formula  space group  theory  volume per atom [Å³/atom]
hexagonal Au2Al  P63/mmc, no. 194  SevenNet-l3i5 (machine-learned potential)  17.1